First-principles data

Crystal, Symmetry, Functional, Density of states within about 0.4 eV of the Fermi energy [states/eV per atom]
Ta3W4N7, P-6m2, HSE, 0.349
hexagonal ScPd₆Pb₂, P6̄2m, r²SCAN+rVV10, 0.306